{"compound": "Sc adsorbed on free-standing single-layer 2H-WSe₂", "method": "r2SCAN+rVV10", "remark": "the same atoms are lower as another defect; such values missed their lab check", "trap level Et − Ev (1+/0) [eV]": 1.02, "trap depth Ec − Et (1+/0) [eV]": 0.69, "position of the +1/0 defect transition level relative to E_vac [eV]": -4.33}
{"compound": "W(110) (clean surface)", "system": "reaction Mo(C6H6)2 → C12H11Mo* + H* (by C-H scission) at a full inhibitor layer of aniline (bound by aniline → C6H6N* + ½ H2; 2.0 per nm²), 1.48 nm² cell", "method": "r2SCAN+rVV10", "remark": "not checked against measurements; a spectator ligand has slipped on or left its metal; a structure isn't fully relaxed; other bonds change too", "adsorbed-product state energy with respect to the isolated reactants [eV]": -0.07}
{"compound": "model Ru native oxide: disordered RuO₂ overlayer on Ru(0001), 3.8 OH per nm²", "system": "reaction MoOCl4 → MoOCl3* + Cl*, 1.57 nm² cell", "method": "r2SCAN+rVV10", "remark": "not checked against measurements; one patch of a glass that a learned potential made", "E(adsorbed products) − E(separated reactants), with the surface annealed [eV]": -2.16}
{"compound": "acid hydrolysis of the Si–C bond in the low-k organosilicate cluster model Si(OSiH₃)₂(OH)-CH₃ by aqueous H₃O⁺", "system": "3 further explicit waters, etchant at 1 mol/L, dissociative path", "method": "ωB97M-V/SMD//B3LYP-D4", "remark": "this method missed its lab check; probably too high, as the hydronium must stay beside the bond", "ΔG‡ component at 25 °C from the electronic energy in vacuum [kJ/mol]": 102.1, "continuum solvation component of the Gibbs free energy barrier at 25 °C [kJ/mol]": 31.9, "ZPE part of the Gibbs barrier (25 °C) [kJ/mol]": 1.0, "thermal enthalpy component of the free energy barrier at 25 °C [kJ/mol]": -3.5, "-TΔS term in the Gibbs free energy barrier at 25 °C [kJ/mol]": 62.2}
{"compound": "the aqueous cleavage of the Ge-Ge bond of Ge(GeH3)(OH)2-GeH3 (a cluster model of germanium) by HF2⁻", "system": "3 further explicit waters, etchant at 1 mol/L, associative path", "method": "PBE0-D3(BJ)/SMD//B3LYP-D4", "remark": "this method missed its lab check; a lower path may exist; ωB97M-V's barriers for Ge and SiGe are far above those from measured etch rates", "maximum Gibbs energy rise from the reactants or any minimum to a later transition state at 25 °C [kJ/mol]": 135.2, "log10(k_Eyring/s⁻¹) per bond at 25 °C with 1 mol/L etchant": -10.9}
{"compound": "monoclinic zirconia", "space_group": "P2₁/c", "system": "N substitutional on O, charge +4, at a 3-fold site of O, C1 symmetry, local vibrational mode: the 2nd highest of 2, an asymmetric O-N-O stretch", "method": "PBEsol at r2SCAN's lattice", "remark": "its lab check passed, but had no case like this", "harmonic vibrational frequency [cm^-1]": 941}
{"compound": "dissociation of adsorbed CH₃Cl into adsorbed CH₃ and an adsorbed Cl atom on Si-terminated MnP-type RhSi(011) (axes b < a < c)", "method": "rev-vdW-DF2", "remark": "this method missed its lab check", "Ea from the adsorbed reactant [eV]": 0.67, "ETS relative to the gas-phase reactant [eV]": 0.23}
{"compound": "Rh-Rh contact between fcc (111) faces with interfacial N at 7.1 at/nm²", "system": "listed from the bottom up, close-packed rows parallel, the two leads twinned", "method": "LAK + Landauer transport", "remark": "the same calculation in r2SCAN missed its lab check on sharp joins of pure metals; an idealized interface", "ASR (area-specific resistance) [fΩ m²]": 0.598, "mean electron reflectivity [%]": 57.0, "area-normalised Landauer conductance, G/A [×10¹⁵ S/m²]": 0.9529}
{"compound": "4H-silicon carbide", "system": "4H polytype, 300 K, relaxation-time approximation", "method": "r2SCAN + Boltzmann transport (3- and 4-phonon and isotope scattering)", "frequency below which phonons contribute 10% of κL [THz]": 1.5, "frequency below which phonons contribute 50% of κL [THz]": 4.9, "frequency below which phonons contribute 90% of κL [THz]": 11}
{"compound": "Pca2₁ HfO₂ with 6.25% Sc on cation sites, compensated by vacancies on 1.56% of O sites", "system": "(111) film at -3% biaxial strain, one quasi-random Hf30Sc2O63 cell", "method": "r2SCAN meta-GGA", "remark": "not checked against measurements", "mean static dielectric constant at fixed strain": 20.2, "film k value (static, out-of-plane, fixed strain)": 21.7, "average ion-clamped dielectric constant ε∞": 4.70, "static k value along the long a-axis at fixed strain": 17.8, "static dielectric tensor component ε22 at constant strain": 21.0, "clamped static relative permittivity along the polar axis c": 21.7}
{"compound": "reaction Ta((CH3)3CN)(NH)* → Ta((CH3)3CNH)N* on N-terminated ε-TaN(10-11)", "method": "r2SCAN+rVV10//rev-vdW-DF2", "remark": "this method puts whole depositions too far uphill", "reaction energy with each species adsorbed separately [eV]": 0.07}
{"compound": "Pca2₁ HfO₂ with 3.12% Sr on cation sites, compensated by vacancies on 1.56% of O sites", "system": "(111) film at +1% biaxial strain, one quasi-random Hf31SrO63 cell, uniform polarization reversal with the polar and spacer layers swapping roles", "method": "r2SCAN meta-GGA", "remark": "not checked against measurements", "energy of the switched state relative to the initial state, with the dopant sites unchanged [meV per formula unit]": 15.6, "switched charge density along c divided by two (Ps) [μC/cm²]": 45.7}
{"compound": "Cu adatom at a close-packed step edge on Cu(100)", "method": "RPBE", "ΔE(terrace → step foot) [eV]": -0.321}
{"compound": "BuSH adsorbed on bare Si(100), with buckled dimers (p(2×2))", "system": "coverage 0.85 per nm², intact", "method": "r2SCAN+rVV10", "energy cost of deforming the surface to its adsorbed geometry [eV]": 0.20, "molecular deformation energy on adsorption [eV]": 0.07, "E_int between the deformed adsorbate and surface [eV]": -1.80, "nonlocal dispersion contribution to the adsorption energy [eV]": -0.39}
{"compound": "isolated Au adatom on an unsupported 1T-ZrS₂ monolayer", "method": "rev-vdW-DF2", "favored charge state with the Fermi energy at the gap centre [e]": 1}
{"compound": "an extra Ir atom in amorphous Ta50Si20N30", "system": "relaxed from the largest voids, mean over sites", "method": "r2SCAN meta-GGA", "remark": "a learned potential made the glass", "electrons lost by Ir at its resting site (Bader analysis) [e]": -1.67, "V_Bader(Ir) at the energy minimum [Å^3]": 21.7, "local magnetic moment of Ir in the relaxed position [Bohr magnetons]": 0.0, "nearest-neighbor distance of Ir in the relaxed structure [Å]": 2.27}
{"compound": "model native oxide of Mo: a-MoO₃, 4.1 OH nm⁻²", "system": "reaction SiMe2(NMe2)2 → SiMe2(NMe2)* + NMe2* (SiMe2(NMe2)2 = bis(dimethylamino)dimethylsilane), 1.46 nm² cell", "method": "r2SCAN+rVV10", "remark": "a structure isn't fully relaxed; one patch of a glass that a learned potential made", "Bader partial charge on the reacting O atom in the transition-state structure [e]": -1.12, "Bader partial charge on the reacting Mo atom in the transition-state structure [e]": 2.75, "Bader partial charge on the reacting Si atom in the transition-state structure [e]": 3.03, "Bader partial charge on the reacting N atom in the transition-state structure [e]": -1.27}
{"compound": "Hf₀.₅Zr₀.₅O₂ (polar orthorhombic, No. 29) doped with Al on 3.12% of cation sites and F on 1.56% of anion sites", "system": "stress-free, one quasi-random Zr16Hf15AlO63F cell, uniform polarization reversal with oxygen crossing the cation planes, through Pbcm", "method": "DFT-LDA", "remark": "not checked against measurements", "switching barrier Eb [meV per formula unit]": 139.2, "energy of the switched state relative to the initial state, with the dopant sites unchanged [meV per formula unit]": 0.9, "switched charge density along c divided by two (Ps) [μC/cm²]": 68.5}
{"compound": "bond scission in adsorbed C₂H₆ to give 2 CH₃* on Mo(321)", "method": "rev-vdW-DF2", "length of the breaking C-C bond at the TS [Å]": 2.05, "abs(ν_imag) at the TS, rigid slab [cm^-1]": 529, "Q_ads^TS (Bader, net) [e]": -0.42, "change in forward activation energy on including zero-point energy [eV]": -0.21}
{"compound": "a-In-Zn-O (cation ratio In:Zn = 1:3)", "system": "O atom (bonded to 2 In and 2 Zn; 3.48 Å from the defect) at an O vacancy holding one H (charge -1; as H on metal; the missing O was bonded to 2 In and 2 Zn; nearest metals Zn at 1.8 Å, In at 2.0 Å, In at 2.3 Å, Zn at 2.4 Å and Zn at 3.3 Å)", "method": "HSE06 on r2SCAN geometries", "remark": "such values missed their lab check; a learned potential made the glass; it may ionize in a larger cell; metals trap two of the electrons, and in HSE06 such forms are almost never as stable as charge +1", "NQCC C_Q for ¹⁷O [MHz]": -3.66}
{"compound": "the reaction Si2* → 2 Si* on Al/Rh-terminated RhAl(110)", "method": "r2SCAN+rVV10//rev-vdW-DF2", "remark": "the same calculation in rev-vdW-DF2 missed its lab check; an adsorbate's atoms are at most weakly bonded to each other", "Ea from the adsorbed reactant [eV]": 0.09}
{"compound": "t-phase Hf₀.₅Zr₀.₅O₂ (P42/nmc) with 3.12% Sr (cation-site basis) and 1.56% compensating O vacancies (O-site basis)", "system": "clamped to the polar phase's (001) plane at -3% biaxial strain, in its own lowest orientation, one quasi-random Zr16Hf15SrO63 cell", "method": "DFT (PBEsol)", "remark": "the same calculation in r2SCAN+rVV10 missed its lab check", "mean static dielectric constant at fixed strain": 51.1, "static ε33^S/ε0 (axis 3 along both the film normal and the fourfold axis)": 21.3, "smallest principal component of the clamped static dielectric tensor": 20.9, "middle eigenvalue of the static dielectric tensor at fixed strain": 52.6, "highest principal static relative permittivity at constant strain": 79.8}
{"compound": "O-vacancy defect in an a-In-Ga-O film composition of In:Ga = 2:1 (atomic)", "system": "180-atom sample no. 1", "method": "HSE06 (relaxed in HSE06)", "remark": "a learned potential made the glass; not checked against measurements", "Em (long-range, from the deepest site), q = +2 [eV]": 1.23}
{"compound": "CaPd₂Ge₂", "space_group": "I4/mmm", "system": "r2SCAN structure", "method": "LAK + Boltzmann transport with a constant relaxation time", "remark": "the same calculation in r2SCAN missed its lab check on Hall coefficients for a constant mean free path", "ordinary low-field Hall coefficient RH for B ∥ a at 295 K (negative for electrons) [×10⁻¹⁰ m³/C]": 1.67, "ordinary part of the weak-field Hall coefficient at 295 K for H//c (RH < 0 if electron-like) [×10⁻¹⁰ m³/C]": 0.182, "ordinary Hall coefficient R0 in the weak-field limit at 295 K, averaged over directions (negative for electron-like carriers) [×10⁻¹⁰ m³/C]": 1.18}
{"compound": "dissociation of adsorbed SiH(CH₃)₂ into adsorbed Si(CH₃)₂ and H on Ru(0001)", "method": "harmonic transition-state theory on RPBE//rev-vdW-DF2", "log10(k_rev/s⁻¹) at 300 °C, per site at unit coverages": 12.5}
{"compound": "AlN in the amorphous state", "system": "one H2 molecule, at one cell's bottleneck, in a ring of 3 Al and 3 N atoms, centred 1.63 Å from the nearest atom of the undisturbed glass, closest contact H to N 1.67 Å, at the transition state", "method": "r2SCAN+rVV10", "remark": "a learned potential made the glass; for the intact gas, which may also react with the glass", "total Bader charge of the molecule [e]": -0.21, "molecular bond length [Å]": 0.750, "maximum host-atom displacement [Å]": 0.19, "E_strain (glass) [eV]": 0.86}
{"compound": "manganese at the coincidence-lattice interface of copper (111) with the (0001) face of β-phase Si₃N₄", "system": "one solute atom per 0.50 nm², matched at 9:1 surface cells, rotated by 0°, Si3N4 strained by -0.3% and -0.3%", "method": "r2SCAN meta-GGA", "remark": "not checked against measurements; an idealized interface, with no sites tried inside the Si3N4; the conductor would break within itself first; the fracture surfaces are metastable", "ΔE_seg (free surface) for a solute moving from a bulk Cu substitutional site onto the Cu fracture surface, negative if bound [eV]": -0.19}
{"compound": "amorphous InGaZnO4 (cooled at 270 K/ps)", "system": "Ga atom (neighbours O at 1.86, 1.91, 1.96 and 2.01 Å; H at 1.71 Å; nearest metal Ga at 3.01 Å; 1.71 Å from the defect) at an O vacancy holding one H (charge +1; as H on metal; the missing O was bonded to 2 In and 2 Ga; nearest metals Ga at 1.8 Å, In at 2.1 Å, Ga at 2.3 Å, In at 2.5 Å and In at 3.6 Å)", "method": "LAK on r2SCAN geometries", "remark": "such values missed their lab check; a learned potential made the glass", "⁷¹Ga C_Q [MHz]": 14.8, "electric field gradient asymmetry parameter": 0.76}
{"compound": "the gas-phase reaction LaCl2(NMe2) → LaCl2 + NMe2", "method": "a collision-limit estimate on ωB97M-V//PBE0-D3(BJ)", "remark": "not checked against measurements", "log10 of the upper limit to the high-pressure-limit rate constant (s⁻¹) at 200 °C": -22.2, "log10 of the upper limit to the high-pressure-limit rate constant (s⁻¹) at 300 °C": -15.0, "log10 of the upper limit to the high-pressure-limit rate constant (s⁻¹) at 400 °C": -10.0}
{"compound": "β-Si₃N₄(0001) with OH and NH coverages of 6.0 and 6.0 nm⁻²", "system": "etch step (*N)2(*NH)SiF + HF(g) + HF(g) → (*N)(*NH)SiF2 + *NH + HF(g) (HF breaking the Si-N back bond (to *N), with a second HF as the proton's relay), 1.50 nm² cell", "method": "RPBE//r2SCAN+rVV10", "remark": "r2SCAN+rVV10 missed its lab check on barriers; the surface is metastable, as it has a lower form", "Ea (from the adsorbed state) [eV]": 1.05, "ETS (relative to separated reactants) [eV]": 0.86, "reverse activation barrier with respect to the adsorbed final state [eV]": 0.18}
{"compound": "w-AlN:Y with Y at 16.7% of cation sites", "system": "(0001) film at -1% biaxial strain, one quasi-random Al40Y8N48 cell", "method": "r2SCAN+rVV10", "remark": "not checked against measurements", "a-axis lattice parameter [Å]": 3.192, "c [Å]": 5.116}
{"compound": "rupture of the Si–N linkage of Si(NH₂)₂F–NH₂ (a molecular model of silicon nitride) on reaction with the F⁻ ion in water", "system": "3 further explicit waters, etchant at 1 mol/L, associative path", "method": "ωB97M-V/SMD//B3LYP-D4", "remark": "this method missed its lab check", "electronic energy of the pre-reaction complex with respect to the separated reactants [kJ/mol]": -42.6, "relative electronic energy of TS1 (Si–O bond forming, separated reactants = 0) [kJ/mol]": -9.5, "ΔEel (separated reactants → INT1 adduct) [kJ/mol]": -22.4, "relative electronic energy of TS2 (2 H transfers, separated reactants as zero) [kJ/mol]": 8.7, "electronic energy of the second intermediate (adduct) relative to the isolated reactants [kJ/mol]": -91.2, "electronic energy of adduct INT3 minus the sum of the electronic energies of the isolated reactants [kJ/mol]": -91.3}